DFT results

We ran DFT-r2SCAN on an Bi atom inserted into amorphous La₂O₃ (charge +3, mean over cells' lowest sites) (remark: this method missed its lab check; a learned potential made the glass) and found that its distance from Bi to its nearest atom is 2.08 Å.